Simulation summary

Q: What does PET-OMAD-S (machine-learned potential) give for In7P4Sb3 [#160]?
A: The elastic tensor component C44 is 21.12 GPa, the Poisson's ratio νH in the Hill approximation is 0.309, the HV (empirical estimate) is 3.459 GPa, the longitudinal wave velocity of the polycrystalline aggregate is 3.968 km/s, the vt (polycrystal) is 2.084 km/s and the Debye temperature (elastic) is 225.7 K.

Task: estimate the r2SCAN+D3(BJ)-ATM result for In4GaN5 [#71].
Answer: harmonic average of the effective mass of holes over crystal directions 0.574 m_0

Task: estimate the r²SCAN result for LiScSn2O6 [R3] (on the lattice of LiAlSn2O6).
Answer: wavenumber of the lowest-lying optical phonon at the Brillouin zone centre (negative if imaginary) 190.8 cm^-1, mean clamped-ion dielectric constant 3.952, polarization-averaged long-wavelength refractive index 1.988 and birefringence (ne − no) -0.033

Task: estimate the r²SCAN result for YRhTe [#216] (-0.8% biaxial strain parallel to (111)).
Answer: unit-cell parameter a 6.485 angstrom, volumetric mass density 7.780 g/cm³, avg. NN distance rNN 2.800 angstrom, d_min(Te–first shell) 2.800 angstrom, longest Te–X distance (X = first-shell neighbor) 2.832 angstrom and (111) out-of-plane strain 0.737 %